DFT results

Cl on O's site in amorphous Ga-Zn oxide (Ga:Zn = 1:1)
functional: DD-PBE0
remark: a learned potential made the glass; not checked against measurements
standard deviation over sites of the reaction energy for filling the O vacancy from ½Cl2 (charge 0 when empty, +1 when filled, Fermi level at the CBM): 0.45 eV
standard deviation over sites of the reaction energy for filling the O vacancy from ½Cl2 (charge +2 when empty, +1 when filled, Fermi level at the CBM): 0.55 eV